Computed values

crystal; symmetry; system; functional; result
GaIn5P4Sb2; Pmm2, orthorhombic; -; HSE06; calculated minimum direct band gap 0.562 eV
ordered Ge0.25Sn0.75O2; P2/m, monoclinic; -; GW (G0W0 from PBE); calculated minimum direct band gap 2.420 eV
Cd4HgS4Te; Cm, monoclinic; under biaxial strain of +0.8% in the (001) plane; HSE06; "calculated minimum direct band gap 1.047 eV; energy difference ΔE with respect to the unstrained lattice 0.566 meV per atom; mean biaxial stress (tension positive) 0.493 GPa"
YLuN2; P-3m1; -; HSE06; calculated minimum direct band gap 1.601 eV
O6SbScY2; R3, rhombohedral; -; HSE06; calculated minimum direct band gap 4.030 eV
AuAgC4P4; P2/c; -; N12-SX; calculated minimum direct band gap 1.875 eV
Cd3HgSSe3; P3m1; -; HSE06; calculated minimum direct band gap 1.134 eV
ordered AlAs0.75Sb0.25; R3m, rhombohedral; uniaxial strain ∥ [0001]: +1%; HSEsol; "calculated minimum direct band gap 1.367 eV; hole conductivity effective mass (directional harmonic mean) 0.267 mₑ"